Calculated properties

the reaction CNH2* → NH2* + C* on Al/Cu-terminated η2-CuAl(001) (axes b < c < a) | harmonic transition-state theory on rev-vdW-DF2 (remark: this method missed its lab check on barriers) | log10 k_fwd (s⁻¹) at 200 °C: 6.0 | log10 k_fwd (s⁻¹) at 300 °C: 7.4 | log10 k_fwd (s⁻¹) at 400 °C: 8.4 | log10 of the reverse reaction rate per site in s⁻¹ at unit coverages and 300 °C: -1.0
2H-aluminium nitride, Si–Y complex (Si_Al–Y_Al), charge +1, atom: N with 1 Si at 1.73 Å, 2 Al at 1.90 to 1.92 Å and 1 Y at 2.20 Å, 1.7 Å from the defect | r2SCAN | QTAIM atomic charge of N in the ground state: -2.28 e | shift in the QTAIM atomic charge of N from its value in the defect-free crystal: 0.12 e
zinc-blende GaAs (F-43m), Te on As's site next to a vacancy of Ga, charge -1, spin 1/2, about Cs symmetry, nucleus: Ga with 4 As at 2.44 to 2.49 Å, 5.95 Å from the atom with the most spin, mean of 2 alike | PBEsol on HSE06 geometries (remark: sensitive to the k-mesh) | Voronoi spin population of the atom: 0.017 electrons
solid Sm(C4H14NSi2)3(thf)2 (C4H14NSi2 has SMILES C[SiH](C)[N-][SiH](C)C), molecular crystal, space group P21/c, Z = 4 in the primitive cell | r2SCAN+rVV10//rev-vdW-DF2 (remark: the same calculation in rev-vdW-DF2 missed its lab check on differences between like compounds) | energy of sublimation in the static-lattice approximation: 170.4 kJ mol⁻¹ | heat of sublimation at 298 K (approximated as static energy − 2RT): 165.4 kJ mol⁻¹